| crystal | space group | system | theory | remark | electron affinity [eV] | measured |
|---|---|---|---|---|---|---|
| (001)-oriented indium arsenide surface | Pa-3 | film 3.8 angstroms in thickness | HSE03 | - | 3.44 | InAs (zincblende, F-43m): electron affinity 4.92 eV (298 K) |
| InGa2N3 | Cmc21 | (100) surface, 15.0 Å film | GGA-PBE | - | 4.98 | - |
| MgTaNbO6 | P42nm | (100) surface, 4.8 Å film | GGA-PBE | - | 4.91 | - |
| (010)-oriented GeSn2N4 surface | P2_1/m | film 6.6 angstroms in thickness | r2SCAN+D3(BJ) | - | 5.37 | - |
| ordered Cd0.5Zn0.5Cl2 | - | isolated sheet | GGA-PBE | - | 3.91 | - |
| Ga3AlP2As2 | Cm | (010) surface, 9.8 Å film | GGA-PBE | - | 4.38 | - |
| (010)-oriented LiNa5C6 surface | Imm2 | film 6.1 angstroms in thickness | DFT-LDA | - | 1.49 | - |
| molybdenum ditelluride | - | isolated sheet | GGA-PBEsol | - | 3.73 | - |
| In2Sb2TeSe5 | - | sheet | DFT-LDA | doubtful | 5.22 | - |
| ordered Sb2Se1.5Te1.5 | Pm | isolated sheet, 2 layers thick | r²SCAN | doubtful | 4.77 | - |
| (11-20)-oriented rhombohedral perovskite cesium germanium trichloride surface | - | film 7.7 angstroms in thickness | HSE06@PBE | - | 2.29 | - |
| Bi2Sb2SeTe5 | C2/m | sheet, 1 layer | DFT-LDA | - | 4.73 | - |
| orthorhombic tridymite (silica) | C222_1 | (110)-oriented surface, film 4.3 angstroms in thickness | WC | - | 2.71 | SiO2 (phase not stated): electron affinity 0.9 eV |
| (11-20)-oriented hexagonal lanthanum oxysulfide surface | P-3m1 | film 6.0 angstroms in thickness | HSE06@PBE | - | 1.30 | - |
| zirconium diselenide | - | isolated sheet | HSE | - | 4.95 | - |
| (10-10)-oriented wurtzite zinc oxide surface | P6_3mc | film 11.2 angstroms in thickness | PBE+D3(BJ) | - | 4.83 | electron affinity 4.6 eV (single crystal, (10-10) face, sputtered and annealed, extrapolated to time zero after annealing, ARUPS) |